Computed values

[transition-state theory on optB88-vdW//r2SCAN+rVV10] pristine Mo(110), reaction Ru(tmm)(CO)3 → C7H5O3Ru* + H* (by C-H scission; Ru(tmm)(CO)3 = tricarbonyl(trimethylenemethane)ruthenium) at a full inhibitor layer of pyridine (bound by pyridine → C5H4N* + ½ H2; 4.6 per nm²), less one molecule per cell,, 1.54 nm² cell, gas at 10 Pa (remark: not checked against measurements; the inhibitors move aside, over an unknown barrier; with estimated vibrations): Arrhenius activation energy of the reaction from the adsorbed state (250 °C) = 0.92 eV, log10 of the rate constant of the reaction from the adsorbed state in s⁻¹ (250 °C) = 1.8, log10 of the reverse rate constant in s⁻¹ (250 °C) = 1.4, log10 of the reaction probability per collision (250 °C) = -10.7
[transition-state theory on r2SCAN+rVV10] pristine Ru(0001), reaction Hf(NMe2)4 → C8H23HfN4* + H* (by C-H scission; Hf(NMe2)4 = tetrakis(dimethylamido)hafnium) at a full inhibitor layer of aniline (bound by aniline → C6H6N* + ½ H2; 1.9 per nm²), less one molecule per cell,, 1.57 nm² cell, gas at 10 Pa (remark: not checked against measurements; with estimated vibrations): Arrhenius activation energy of the reaction from the adsorbed state (250 °C) = 0.47 eV, log10 of the prefactor of the reaction from the adsorbed state in s⁻¹ (250 °C) = 13.1, log10 of the rate constant of the reaction from the adsorbed state in s⁻¹ (250 °C) = 8.6, log10 of the reverse rate constant in s⁻¹ (250 °C) = 2.6, log10 of the reaction probability per collision (250 °C) = 0.0
[transition-state theory on rev-vdW-DF2//r2SCAN+rVV10] CoSi₂(111) (bare, Si-Co-Si termination), reaction MoO2Cl2 → MoO2Cl* + Cl*, 1.10 nm² cell, gas at 10 Pa (remark: this method missed its lab check on sticking probabilities; a higher saddle may lie on the way; other bonds change too; the adsorbed molecule has a nearly broken bond): Arrhenius activation energy of the reaction from the adsorbed state (250 °C) = 0.22 eV, log10 of the rate constant of the reaction from the adsorbed state in s⁻¹ (250 °C) = 10.5, log10 of the forward rate per site in s⁻¹, ignoring the reverse reaction (250 °C) = 4.2
[transition-state theory on ωB97M-V//r2SCAN+rVV10] a-SiO₂ with an OH site density of 4.1 sites/nm², reaction C11H19O2* + H2O → Hthd + OH* at a full inhibitor layer of 2,2,6,6-tetramethyl-3,5-heptanedione (enol) (bound by Hthd + OH* → C11H19O2* + H2O; 1.4 per nm²), 1.45 nm² cell, gas at 10 Pa (remark: r2SCAN+rVV10 missed its lab check on layers' densities and losses; one patch of a glass that a learned potential made; the reference surface relaxed to a lower form; the slab has a lower form): Arrhenius activation energy of the reaction from the adsorbed state (250 °C) = 1.26 eV, log10 of the rate constant of the reaction from the adsorbed state in s⁻¹ (250 °C) = -1.0, log10 of the reverse rate constant in s⁻¹ (250 °C) = 0.9, Arrhenius activation energy of desorption of the gaseous product (250 °C) = 0.70 eV, log10 of the rate constant of desorption of the gaseous product in s⁻¹ (250 °C) = 11.4, log10 of the reaction probability per collision (250 °C) = -13.2